Crystal; Symmetry; Case; Theory; Result
N₃ZnZr₄; P6₃/mmc; Ni-on-Zn substitution, substituted fraction x = 1/6; HSE06; electronic density of states near the Fermi level (within about 0.4 eV) 0.331 states/eV per atom
Ge₂La₅Sb; Fmmm; In-on-Ge substitution (site 2 of 2), substituted fraction x = 1/8; r2SCAN+rVV10; electronic density of states near the Fermi level (within about 0.4 eV) 1.023 states/eV per atom
C₃GaTi₄ MAX phase; -; Nb-on-Ti substitution (3-fold site), with 12.5% niobium; HSE06; electronic density of states near the Fermi level (within about 0.4 eV) 0.220 states/eV per atom
trigonal barium disilicide; -; Sc-on-Ba substitution, with 16.7% scandium; r2SCAN; electronic density of states near the Fermi level (within about 0.4 eV) 0.273 states/eV per atom
CMoNTi; P6₃mc; neutral N vacancy, 32-atom supercell; HSE06; "electronic density of states near the Fermi level (within about 0.4 eV) 0.192 states/eV per atom; spin polarization around the Fermi energy 25.11 %; net μ_spin per cell 9.125 μB; maximum site-projected spin moment 0.577 μB"
Al₂Cu₂FeHf₂Pd; Pmm2; -; BEEF-vdW; "electronic density of states near the Fermi level (within about 0.4 eV) 0.515 states/eV per atom; maximum site-projected spin moment 1.532 μB"
Ga₃LaRu₂; P6/mmm; Zn-on-Ga substitution, substituted fraction x = 1/18; PBEsol; electronic density of states near the Fermi level (within about 0.4 eV) 0.792 states/eV per atom
BiPt₂Sb; P6̄m2; neutral antisite Bi on the Sb sublattice, 32-atom supercell; HSE06; electronic density of states near the Fermi level (within about 0.4 eV) 0.424 states/eV per atom